Calculated properties

r²SCAN gives tetragonal BiZn12 in I4/mmm, #139 a permittivity at 633 nm (ε1) of -40 and a permittivity at 633 nm (ε2) of 28.

r²SCAN predicts that orthorhombic Ga6InZn6 in Immm, #71 has a permittivity at 633 nm (ε1) of -49 and a permittivity at 633 nm (ε2) of 26.

r²SCAN gives Ba3Pt4Sn4 in Immm a permittivity at 633 nm (ε1) of -6.3 and a permittivity at 633 nm (ε2) of 12.

r²SCAN gives hexagonal Ir3Co in P-6m2, #187 a permittivity at 633 nm (ε1) of -14 and a permittivity at 633 nm (ε2) of 38.

r2SCAN+rVV10 gives orthorhombic BiAgSr in Pnma, #62 a permittivity at 633 nm (ε1) of 21 and a permittivity at 633 nm (ε2) of 15.

r²SCAN predicts that cubic InNbNi2 in Fm-3m, #225 has a permittivity at 633 nm (ε1) of 11 and a permittivity at 633 nm (ε2) of 20.

r²SCAN gives monoclinic Zn2RhLa8 in C2/m, #12 a permittivity at 633 nm (ε1) of -11 and a permittivity at 633 nm (ε2) of 25.

r2SCAN+rVV10 predicts that tetragonal Sc2K2Sb2O in I4/mmm, #139 has a permittivity at 633 nm (ε1) of 8.6 and a permittivity at 633 nm (ε2) of 5.3.

r²SCAN gives tetragonal ZnCu2Ti in P4/mmm, #123 a permittivity at 633 nm (ε1) of -2.7 and a permittivity at 633 nm (ε2) of 9.1.

r²SCAN gives tetragonal Ag2Pt2La in I4/mmm, #139 a permittivity at 633 nm (ε1) of 4.1 and a permittivity at 633 nm (ε2) of 18.

r²SCAN gives monoclinic Zn11AgSr in C2/m, #12 a permittivity at 633 nm (ε1) of -18 and a permittivity at 633 nm (ε2) of 27.

r²SCAN gives tetragonal Al2In2Ba in P4/nmm, #129 a permittivity at 633 nm (ε1) of 2.2 and a permittivity at 633 nm (ε2) of 30.

r²SCAN gives tetragonal Al2Ir2Ni2MnTi in P-4m2, #115 a permittivity at 633 nm (ε1) of 7.4 and a permittivity at 633 nm (ε2) of 25.

r²SCAN gives Y2MgPt4Si3 in P-4m2 a permittivity at 633 nm (ε1) of -4.0 and a permittivity at 633 nm (ε2) of 10.

r²SCAN gives monoclinic Sn2PdMg in P21/m, #11 a permittivity at 633 nm (ε1) of -8.9 and a permittivity at 633 nm (ε2) of 25.

r²SCAN predicts that cubic ZnCuHf2 in Fm-3m, #225 has a permittivity at 633 nm (ε1) of 3.2 and a permittivity at 633 nm (ε2) of 19.